## pristine (100) surface of TiN, tricarbonyl(trimethylenemethane)ruthenium adsorbed, 1.16 nm² supercell
r²SCAN+rVV10 results
remark: not checked against measurements
energy of molecular adsorption, with negative values meaning bound: -1.53 eV

## Si(100)-(2×1), with one Cl on each dimer atom, surface Cl atom (bonded to Si; level with the adsorbate-free surface's top heavy atom; one of 2 alike) beside reacted GaEt3 (split into C4H10ClGa (with Cl from the slab, with no bond to the surface) and C2H5 (on Si)), coverage 0.85 per nm²
r²SCAN+rVV10 results
remark: other products may be lower
d_Cl-Si: 2.06 Å

## Si-terminated NiSi2(111) surface with one Si atom at 3.0 Å depth replaced by Cl
r²SCAN+rVV10 on rescaled rev-vdW-DF2 geometries results
remark: the same calculation in rev-vdW-DF2 missed its lab check on pure metals
substitution energy of Cl for Si (Cl referenced to gas-phase HCl minus ½ H2, Si to solid Si): 3.38 eV
energy change on moving the impurity to this site from an equivalent site 4.6 Å below the surface: -0.11 eV

## OH-terminated 4H-SiC(0001) (one OH per surface Si atom), tricarbonyl(trimethylenemethane)ruthenium adsorbed, 0.98 nm² supercell, gas pressure 10 Pa
transition-state theory on rev-vdW-DF2//r²SCAN+rVV10 results
remark: not checked against measurements; on the hexagonally stacked one of this polytype's two terraces
log10 of the fractional coverage of physisorbed or chemisorbed intact molecules in equilibrium with the gas at 250 °C, not counting reactions: -10.1

## amorphous In-Ga-Zn oxide (In:Ga:Zn = 2:1:3), Ga atom (bonded to 4 O; 2.38 Å from the defect) at interstitial H (charge +1; as a hydroxyl; nearest metals Ga at 2.4 Å, In at 2.6 Å, In at 2.7 Å, In at 2.8 Å and In at 3.1 Å)
r²SCAN results
remark: such values missed their lab check; a learned potential made the glass
gallium-71 quadrupolar coupling C_Q: 12.2 MHz
electric field gradient asymmetry parameter: 0.29

## interstitial H in amorphous In-Ga-Zn oxide (In:Ga:Zn = 4:2:3), 168-atom sample no. 2
r²SCAN + transition-state theory results
remark: a learned potential made the glass; not checked against measurements
H/D isotope effect on diffusivity (DH/DD) at 100 °C: 1.7
H/D isotope effect on diffusivity (DH/DD) at 200 °C: 1.7
H/D isotope effect on diffusivity (DH/DD) at 300 °C: 1.7
H/D isotope effect on diffusivity (DH/DD) at 400 °C: 1.6

## loss of neutral SH from gas-phase Hf(SH)⁺ to give Hf⁺
ωB97M-V//ωB97X-D3(BJ) results
remark: not checked against measurements; spin-contaminated; an atom's spin-orbit lowering may be too small
dissociation energy at 0 K: 3.54 eV

## bare Pt(111), reaction pyridine → C5H4N* + H* (by C-H scission), 1.07 nm² cell
optB88-vdW//r²SCAN+rVV10 results
remark: r2SCAN+rVV10 missed its lab check on barriers; its electronic state is in doubt
barrier height measured from the adsorbed state: 0.71 eV
TS energy relative to separated reactants: -0.71 eV

## e + Y(SH) → Y+ + SH- + e (ion-pair production, gas phase)
r²SCAN-D4//ωB97X-D3(BJ) results
remark: not checked against measurements; a ground state's spin is unsure
0 K thermochemical threshold energy: 7.57 eV

## bilayer of WSSe (S-W-Se from the bottom) on MoSe2 with its upper layer shifted 1/6 of the cell's long diagonal from AbA AbA stacking, sites lettered from the bottom, anions in capitals, strained to a common lattice, AbA BcB is at 1/3
r²SCAN+rVV10 results
remark: not checked against measurements
ΔE relative to AbA BcB stacking: 46.80 meV per unit cell
interlayer gap Δz between the interfacial atomic planes: 3.528 Å
Δφ (electrostatic potential in vacuum, above minus below): 663.7 mV

## gaseous W(OH)3, name: trihydroxotungsten
PBE0-D3(BJ)//ωB97X-D3(BJ) results
remark: a ground state's spin is unsure
electronic energy of the S = 1/2 state relative to the S = 3/2 state: 0.20 eV

## antipolar orthorhombic (Pbca) Hf0.5Zr0.5O2 with Ga on 6.25% of the cation sites and compensating vacancies on 1.56% of the O sites, clamped to the polar phase's (001) plane at 0% biaxial strain, in its own lowest orientation, one quasi-random Hf15Zr15Ga2O63 cell
r²SCAN+rVV10 results
remark: not checked against measurements
shortest pseudocubic lattice parameter: 5.006 Å
intermediate pseudo-cubic cell parameter: 5.027 Å
max(apc, bpc, cpc): 5.243 Å